{"formula": "Zn₂Ir₃", "sg": "R3̄m, rhombohedral", "xc": "DFT-r2SCAN", "bulk modulus [GPa]": 256}